DFT results

* Pt3CuAg5 (space group Cmcm), (001) surface: r²SCAN+rVV10 specific surface energy 1.40 J/m²
* LiNbO3-type zinc tin trioxide, (11$\bar{2}$3) facet: DFT-r2SCAN (remark: may be polar) specific surface energy 1.73 J/m²
* trigonal Cu$_2$Ca$_4$Te$_3$ (space group P$\bar{3}$m1, no. 164), (01$\bar{1}$1) facet: DFT-PBEsol specific surface energy 0.61 J/m²
* tetragonal Al$_3$Ir$_4$ZrBa (space group P4/mmm, no. 123), (001) facet: DFT-r2SCAN specific surface energy 1.02 J/m²
* La2BeB7 (space group Pnma), (111) surface: r²SCAN+rVV10 specific surface energy 1.95 J/m²
* orthorhombic BeMgSe$_2$ (space group Pna2$_1$, no. 33), (010) facet: r²SCAN+rVV10 specific surface energy 0.56 J/m²
* monoclinic Ru$_4$Nd$_3$CaO$_{12}$ (space group Pm, no. 6), (30$\bar{1}$) facet: DFT-r2SCAN specific surface energy 1.54 J/m²
* trigonal AlGa$_2$Ni$_2$ (space group P$\bar{3}$m1, no. 164), (02$\bar{2}$1) facet, spin-restricted: DFT-PBEsol specific surface energy 1.76 J/m²